- MoRu$_{3}$P$_{2}$ [Pmc2$_{1}$, no. 26]: r²SCAN B$_{0}$ 272 GPa